Compound & Symmetry & System & Method & Remark & Result \\
\hline
rhombohedral Ag$_{2}$S$_{3}$ & R-3m & - & r2SCAN+D4 & - & calculated band-gap energy 0.00 eV \\
tetragonal Ga$_{2}$In$_{3}$Sb$_{5}$ & P4/mmm & - & r²SCAN & - & atomic volume 26.2 A^3/atom \\
orthorhombic ZnMgTe$_{2}$ & Pmn2$_{1}$ & - & PET-MAD-S 1.6+D3(BJ) (machine-learned potential) & - & atomic volume 30.4 A^3/atom \\
hexagonal AlGa$_{2}$N$_{2}$Sb & P6$_{3}$mc & - & DFT-LDA & - & calculated band-gap energy 0.00 eV \\
MoAu5 & Cmmm & - & PET-OMat-S (machine-learned potential) & not the ground state; without LO-TO splitting & top zone-centre optical mode 154 1/cm \\
trigonal Zn$_{3}$Cd$_{4}$MgS$_{8}$ & P3m1 & +1.6% uniaxial strain along [0001] & r²SCAN & - & directional harmonic mean hole mass ⟨1/m$_{h}$*⟩⁻¹ 0.560 mₑ; total energy per atom referenced to zero strain 1.588 meV atom⁻¹; σ (uniaxial, tension positive) 1.473 GPa \\
orthorhombic Rh$_{2}$Ta & Immm & - & BEEF-vdW & - & atomic volume 15.5 A^3/atom \\
rhombohedral BeCd$_{6}$S$_{3}$Te$_{4}$ & R3m & - & r²SCAN & - & atomic volume 29.1 A^3/atom \\
trigonal Nb$_{3}$TiSSe$_{7}$ & P3m1 & - & N12 & doubtful: it includes the strain energy of another functional's geometry & formation energy per atom -0.89 eV atom⁻¹ \\
rhombohedral InBiF$_{6}$ & R-3 & - & HSE & doubtful: it relaxed to a cell whose proportions differ from the given one's by over 8% & calculated band-gap energy 5.46 eV \\
HfZrVSe6 & R3 & - & rev-vdW-DF2 & - & atomic volume 23.2 A^3/atom \\
monoclinic Zn$_{4}$HgSeTe$_{4}$ & Cm & at 6 GPa & HSE & - & maximum distance from Se to its first-shell neighbors 2.449 angstrom; change in cell volume -9.489 % \\